Calculated properties

NaAcSe2 (R-3m) was studied in PBE0, where its calculated band-gap energy equals 3.84 eV.
Within r²SCAN+rVV10, the (10-11) surface of KScTe2 (R-3m) is found to have a surface energy of 0.50 J/m2.
Within DFT (r2SCAN), chalcopyrite MgGeAs2 (116) is found to have a surface energy of 0.74 J/m2.
Within hybrid DFT (HSE06), Mg5Zn4O9 (magnesium zinc oxide) (Cmc2_1) is found to have a calculated smallest direct band-gap energy E_g,dir of 3.86 eV.
Within r²SCAN+rVV10, NaZr2CH2 (P-3m1) is found to have a magnetic moment per atom of 0.00 μB per atom.
Within r²SCAN+rVV10, half-Heusler ScNiSb (F-43m) is found to have a magnetic moment per atom of 0.00 μB per atom.
LiBaGa3N4 (P42/m) was studied in r²SCAN+rVV10, where its cell volume per atom equals 12.7 Å3/atom.
Within DFT (r2SCAN), a (116)-oriented surface of MoGaAl intermetallic (I4_1md) is found to have a surface energy of 2.00 J/m2.